SrMn₇N₁₀ in Pc by HSE06 → calculated band gap Eg 0.4 eV
V2Co9Zn in P4/mmm by r²SCAN → shortest Co–Co distance 2.47 angstrom, first-neighbor distance r(V–Co) 2.47 angstrom, first-neighbor distance r(Co–Zn) 2.49 angstrom
SrDy₂S₄ in Pnma by r2SCAN shifted to the HSE06 gap (remark: 4f levels left out) → calculated excess of the optical onset over the energy gap 0.75 eV, photon energy hν at the 10 per micron onset of direct absorption 4.02 eV, optical absorption coefficient for vertical transitions at a wavelength of 589 nm 0.00 per μm, ideal solar cell efficiency for a 0.5 μm thick absorber with direct absorption only 2.0 %
Sr₂Ni₃CuSn₄ in P-4m2 by r²SCAN → L* (CIELAB colour) 75, a* value 3, CIE 1976 b* coordinate 8, CIE 1976 a,b chroma 9
C₁₆H₁₁F₃O in P-1 by r2SCAN+rVV10 → volume per atom 10 Å3/atom
LaMgPt₂ in R-3m by r²SCAN → reflectance trough wavelength 500 nm, reflectance R(λ_dip) 44 %
SrNiRuGe2 in I-4m2 by r²SCAN → formation energy per atom -0.5 eV/atom
Na₂Pb₃S₄ in C2/m by r2SCAN+rVV10 → ΔE(VB1–VB2) 0.29 eV
InSnF₆ in Fm-3m by r²SCAN → In 5s projected DOS at the Fermi level (states/eV per In atom) 0.11, In 5p projected DOS at the Fermi level (states/eV per In atom) 0.099, Sn 5s projected DOS at the Fermi level (states/eV per Sn atom) 0.66, Sn 5p projected DOS at the Fermi level (states/eV per Sn atom) 0.015, F 2p projected DOS at the Fermi level (states/eV per F atom) 0.055
Ba3Zn3In2 in Cmcm by r²SCAN → Ba 5p electron count per atom (filled states) 6.0, EF-referenced center of mass of the occupied Ba 5p partial DOS -14.03 eV, Zn 3d electron count per atom (filled states) 10, EF-referenced center of mass of the occupied Zn 3d partial DOS -7.18 eV, In 5s electron count per atom (filled states) 1.7, EF-referenced center of mass of the occupied In 5s partial DOS -5.16 eV
K₂ErSbTe₄ in P2/m by r2SCAN+rVV10 → first-neighbor distance r(Er–Te) 3.06 angstrom, first-neighbor distance r(Sb–Te) 3.08 angstrom, first-neighbor distance r(K–Te) 3.48 angstrom
Cu3CdFe4O12 in Im-3 by r2SCAN+U → mean atoms-in-molecules (AIM) charge on Cu 1.30 e, mean atoms-in-molecules (AIM) charge on Cd 1.38 e, mean atoms-in-molecules (AIM) charge on Fe 1.96 e, mean atoms-in-molecules (AIM) charge on O -1.09 e
Pd₁₅Ga₄Bi in P4/mmm by r²SCAN → Bi-site Vzz 9.79 ×10²¹ V/m², asymmetry parameter η of the Bi EFG tensor 0.00, abs(CQ) for Bi 99.9 MHz, highest NQR transition frequency for Bi 16.7 MHz
La₂Mn₁₂GaGe₁₁ in Cm by r²SCAN → Ge 4p projected DOS at the Fermi level (states/eV per Ge atom) 0.17
Pd₇In₅ in C2/m by r²SCAN → width of the hyperbolic region 0.00 eV, mean interband ε″ (800–2500 nm) 25
La₂Pt₄AgGa₃ in P-4m2 by r²SCAN → spectral reflectance R(λ) at 450 nm 40 %, spectral reflectance R(λ) at 550 nm 45 %, spectral reflectance R(λ) at 633 nm 56 %, spectral reflectance R(λ) at 650 nm 57 %
σ-Ta₂Al by r²SCAN (remark: metallic, and in good metals electrons carry most of the heat) → Pugh's ductility index (B/G) 1.74, longitudinal sound velocity vL 5.08 km/s, vt 2.90 km/s, average sound velocity 3.22 km/s, θD 373 K, minimum phonon thermal conductivity 0.92 W m-1 K-1
InSbBr6 in C2 by r2SCAN+rVV10 → elastic stiffness constant C44 5.3 GPa, elastic stiffness constant C55 5.4 GPa, elastic stiffness constant C66 8.5 GPa, elastic stiffness constant C15 0.2 GPa, elastic stiffness constant C25 -0.6 GPa, elastic stiffness constant C35 -0.4 GPa
MgMn₅Ti(PO₄)₆ in P1 by r2SCAN+U → abs(CQ) for Ti 13.3 MHz, highest NQR transition frequency for Ti 2.67 MHz
Mn₂FeS₄ in Imma by r²SCAN → Mn 3d projected DOS at the Fermi level (states/eV per Mn atom) 0.20, Fe 3d projected DOS at the Fermi level (states/eV per Fe atom) 0.58, S 3p projected DOS at the Fermi level (states/eV per S atom) 0.20
Nb₄Fe₅Zn in P4/mmm by r²SCAN → resistivity–mean free path product along the worst axis 104 ×10⁻¹⁶ Ω m²
Y₂Rh₃PdGa₄ in P-4m2 by r²SCAN → L* (CIELAB colour) 77, a* value 0.00, CIE 1976 b* coordinate -2, CIE 1976 a,b chroma 2
CH₂N₆O₂ in P-1 by r2SCAN+rVV10 shifted to the HSE06 gap → long-wavelength index of refraction 1.80, clamped-ion dielectric permittivity ε(∞) 3.23, real part of the complex refractive index at 589 nm 1.85, optical birefringence (λ → ∞) 0.403, birefringence at a wavelength of 589 nm 0.440, νd 22
C₁₆H₁₃CuIN₂P in P-1 by r2SCAN+rVV10 → effective mass of electrons at an angle of 5° to the crystallographic a axis 2.9 mₑ, conduction-band effective mass at 22° from [01−1] 13 mₑ, conduction-band effective mass at 24° from [011] 20 mₑ